DFT results

formula; space group; method; result
FePdO4; I41md; r2SCAN+U; "absorptance averaged over the solar spectrum in the opaque limit 60 %; VLT (10 nm film) 40 %; width of the hyperbolic region 0.00 eV; average interband ε₂ between 800 and 2500 nm 20"
tetragonal Sc₂Rb₂Sb₂S; #139; r2SCAN+rVV10; "absorptance averaged over the solar spectrum in the opaque limit 67 %; VLT (10 nm film) 43 %; width of the hyperbolic region 0.00 eV; average interband ε₂ between 800 and 2500 nm 4.4"
RhAsO4; Cmmm; r²SCAN; "absorptance averaged over the solar spectrum in the opaque limit 79 %; VLT (10 nm film) 70 %; width of the hyperbolic region 0.08 eV; average interband ε₂ between 800 and 2500 nm 0.19"
RhSb3; Im-3; r²SCAN; "absorptance averaged over the solar spectrum in the opaque limit 48 %; VLT (10 nm film) 13 %; average interband ε₂ between 800 and 2500 nm 4.5"
orthorhombic Y₄GeSiC; #63; r²SCAN; "absorptance averaged over the solar spectrum in the opaque limit 55 %; VLT (10 nm film) 28 %; width of the hyperbolic region 0.00 eV; average interband ε₂ between 800 and 2500 nm 18"
monoclinic FeCeLi₂H₈; #10; r²SCAN; "absorptance averaged over the solar spectrum in the opaque limit 82 %; VLT (10 nm film) 81 %; width of the hyperbolic region 0.00 eV; average interband ε₂ between 800 and 2500 nm 0.81"
ErAgPb; P-62m; r²SCAN; "absorptance averaged over the solar spectrum in the opaque limit 48 %; VLT (10 nm film) 19 %; width of the hyperbolic region 0.00 eV; average interband ε₂ between 800 and 2500 nm 23"
orthorhombic Ag₂BaP₄; #70; r²SCAN; "absorptance averaged over the solar spectrum in the opaque limit 65 %; VLT (10 nm film) 42 %; width of the hyperbolic region 0.00 eV; average interband ε₂ between 800 and 2500 nm 5.6"
monoclinic SnZrLi₂Se₄; #10; r²SCAN; "absorptance averaged over the solar spectrum in the opaque limit 67 %; VLT (10 nm film) 63 %; width of the hyperbolic region 0.00 eV; average interband ε₂ between 800 and 2500 nm 2.8"
Co2GeSi; P21; r²SCAN; "absorptance averaged over the solar spectrum in the opaque limit 53 %; VLT (10 nm film) 26 %; width of the hyperbolic region 0.00 eV; average interband ε₂ between 800 and 2500 nm 28"
tetragonal Ga₂FeTi₂; #141; r²SCAN; "absorptance averaged over the solar spectrum in the opaque limit 43 %; VLT (10 nm film) 19 %; width of the hyperbolic region 0.00 eV; average interband ε₂ between 800 and 2500 nm 37"
Ba2RhP; Amm2; r2SCAN+rVV10; "absorptance averaged over the solar spectrum in the opaque limit 56 %; VLT (10 nm film) 31 %; width of the hyperbolic region 0.00 eV; average interband ε₂ between 800 and 2500 nm 10"
monoclinic Sn₃SeS₂; #15; r2SCAN+rVV10; "absorptance averaged over the solar spectrum in the opaque limit 45 %; VLT (10 nm film) 12 %; width of the hyperbolic region 0.00 eV; average interband ε₂ between 800 and 2500 nm 18"
CaCdGe; P-62m; r²SCAN; "absorptance averaged over the solar spectrum in the opaque limit 45 %; VLT (10 nm film) 15 %; width of the hyperbolic region 0.00 eV; average interband ε₂ between 800 and 2500 nm 9.0"
monoclinic Ag₂Sr₃Sb₄; #12; r2SCAN+rVV10; "absorptance averaged over the solar spectrum in the opaque limit 53 %; VLT (10 nm film) 40 %; width of the hyperbolic region 0.00 eV; average interband ε₂ between 800 and 2500 nm 25"
tetragonal EuLi₄N₂; #141; r²SCAN; "absorptance averaged over the solar spectrum in the opaque limit 77 %; VLT (10 nm film) 75 %; width of the hyperbolic region 0.00 eV; average interband ε₂ between 800 and 2500 nm 5.5"
monoclinic RhSbTe; #14; r²SCAN; "absorptance averaged over the solar spectrum in the opaque limit 50 %; VLT (10 nm film) 17 %; width of the hyperbolic region 0.00 eV; average interband ε₂ between 800 and 2500 nm 7.1"
hexagonal ordered CaZnGe₀.₅Si₀.₅; #187; r²SCAN; "absorptance averaged over the solar spectrum in the opaque limit 49 %; VLT (10 nm film) 16 %; width of the hyperbolic region 0.00 eV; average interband ε₂ between 800 and 2500 nm 10"
TiF; P3m1; r2SCAN+U+rVV10; "absorptance averaged over the solar spectrum in the opaque limit 63 %; VLT (10 nm film) 50 %; width of the hyperbolic region 0.00 eV; average interband ε₂ between 800 and 2500 nm 7.8"
orthorhombic MgBaAs₂; #42; r2SCAN+rVV10; "absorptance averaged over the solar spectrum in the opaque limit 67 %; VLT (10 nm film) 64 %; width of the hyperbolic region 0.00 eV; average interband ε₂ between 800 and 2500 nm 8.1"
tetragonal NiBaS₂; #129; r²SCAN; "absorptance averaged over the solar spectrum in the opaque limit 72 %; VLT (10 nm film) 73 %; average interband ε₂ between 800 and 2500 nm 6.1"
orthorhombic CuCaBaSi₃; #69; r²SCAN; "absorptance averaged over the solar spectrum in the opaque limit 58 %; VLT (10 nm film) 33 %; width of the hyperbolic region 0.00 eV; average interband ε₂ between 800 and 2500 nm 14"
tetragonal MnSbO₄; #109; r2SCAN+U; "absorptance averaged over the solar spectrum in the opaque limit 84 %; VLT (10 nm film) 86 %; width of the hyperbolic region 0.00 eV; average interband ε₂ between 800 and 2500 nm 3.9"
D022 vanadium trialuminide; -; r²SCAN; "absorptance averaged over the solar spectrum in the opaque limit 47 %; VLT (10 nm film) 13 %; width of the hyperbolic region 0.00 eV; average interband ε₂ between 800 and 2500 nm 17"
beta-silver(I) selenide; -; r²SCAN; "absorptance averaged over the solar spectrum in the opaque limit 64 %; VLT (10 nm film) 34 %; width of the hyperbolic region 0.00 eV; average interband ε₂ between 800 and 2500 nm 3.7"
tetragonal Na₃Cl; #123; r2SCAN+rVV10; "absorptance averaged over the solar spectrum in the opaque limit 26 %; VLT (10 nm film) 68 %; width of the hyperbolic region 0.76 eV; average interband ε₂ between 800 and 2500 nm 3.3"
LaAsSe; Cmce; r2SCAN+rVV10; "absorptance averaged over the solar spectrum in the opaque limit 60 %; VLT (10 nm film) 50 %; width of the hyperbolic region 0.00 eV; average interband ε₂ between 800 and 2500 nm 15"
orthorhombic RhZrP; #62; r²SCAN; "absorptance averaged over the solar spectrum in the opaque limit 47 %; VLT (10 nm film) 20 %; width of the hyperbolic region 0.00 eV; average interband ε₂ between 800 and 2500 nm 25"
BaFe2H6; P6/mmm; r²SCAN; "absorptance averaged over the solar spectrum in the opaque limit 71 %; VLT (10 nm film) 61 %; width of the hyperbolic region 0.19 eV; average interband ε₂ between 800 and 2500 nm 6.3"
chalcopyrite CuTlS₂; -; r²SCAN; "absorptance averaged over the solar spectrum in the opaque limit 66 %; VLT (10 nm film) 53 %; width of the hyperbolic region 0.00 eV; average interband ε₂ between 800 and 2500 nm 12"
rhombohedral ordered Hg₀.₅Cd₀.₅Te₀.₅Se₀.₅; #160; r2SCAN+rVV10; "absorptance averaged over the solar spectrum in the opaque limit 71 %; VLT (10 nm film) 50 %; width of the hyperbolic region 0.00 eV; average interband ε₂ between 800 and 2500 nm 2.2"
hexagonal Ba₃NiC₃N₃; #176; r²SCAN; "absorptance averaged over the solar spectrum in the opaque limit 65 %; VLT (10 nm film) 52 %; width of the hyperbolic region 0.32 eV; average interband ε₂ between 800 and 2500 nm 6.8"